Within r2SCAN+rVV10, CsBeVO4 in F-43m is found to have a magnetic moment of 0.00 Bohr magnetons per atom. Within r2SCAN+rVV10, Tl2TeCl6 in Fd-3m is found to have a magnetic moment of 0.00 Bohr magnetons per atom. Within r2SCAN+U, Cr(SO4)F in I-4 is found to have a magnetic moment of 0.00 Bohr magnetons per atom. Within r²SCAN, intermetallic AuIn3Bi in P4/nmm is found to have a magnetic moment of 0.00 Bohr magnetons per atom. SmBi2O4I in P4/mmm was studied in GGA-PBE (remark: 4f moments left out), where its magnetic moment equals 0.00 Bohr magnetons per atom. the strontium manganese nitride SrMnN in P4_2/mmc was studied in r²SCAN, where its magnetic moment equals 0.00 Bohr magnetons per atom. Within GGA-PBE, intermetallic EuAuCd in Pnma is found to have a magnetic moment of 0.00 Bohr magnetons per atom. Cd2Si7P7Te2 in P-3 was studied in r2SCAN+rVV10, where its magnetic moment equals 0.00 Bohr magnetons per atom. Within r2SCAN+rVV10, AgGaI4 in P21/c is found to have a magnetic moment of 0.00 Bohr magnetons per atom. Within r2SCAN+U, the strontium bismuth iron oxide Sr3Bi2Fe2O9 in Aem2 is found to have a magnetic moment of 0.00 Bohr magnetons per atom. Within r2SCAN+rVV10, the neodymium lead antimonide NdPbSb2 in Pmmn (remark: 4f moments left out) is found to have a magnetic moment of 0.00 Bohr magnetons per atom. Within r2SCAN+rVV10, LiNbO3 in Cmcm is found to have a magnetic moment of 0.00 Bohr magnetons per atom. Within HSE, β-BaZrF6 is found to have a magnetic moment of 0.00 Bohr magnetons per atom. intermetallic Mn2Ni4GaSn in R-3m was studied in r²SCAN, where its magnetic moment equals 1.13 Bohr magnetons per atom. Within r2SCAN+rVV10, IrSeBr in Pmmn is found to have a magnetic moment of 0.00 Bohr magnetons per atom. Within r²SCAN, intermetallic DyRhPd6 in Fm-3m (remark: 4f moments left out) is found to have a magnetic moment of 0.00 Bohr magnetons per atom. Within GGA-PBE, Ni5Co4Se8 in F-43m is found to have a magnetic moment of 0.00 Bohr magnetons per atom. Within GGA-PBE, the indium gallium oxide InGaO3 in P6_3/mmc is found to have a magnetic moment of 0.00 Bohr magnetons per atom. Within r²SCAN, RbH in Pm-3m is found to have a magnetic moment of 0.00 Bohr magnetons per atom. Within HSE, AlHfO2N in Pnma is found to have a magnetic moment of 0.00 Bohr magnetons per atom. PtPoO4 in C2/c was studied in r2SCAN+rVV10, where its magnetic moment equals 0.00 Bohr magnetons per atom. ZrBr in R-3m was studied in rev-vdW-DF2, where its magnetic moment equals 0.00 Bohr magnetons per atom. the calcium ruthenium zinc germanide CaRu4Zn2Ge2 in I4/mmm was studied in r²SCAN, where its magnetic moment equals 0.38 Bohr magnetons per atom. Ni2MnCl6 in Pnnm was studied in r2SCAN+U+rVV10, where its magnetic moment equals 0.00 Bohr magnetons per atom.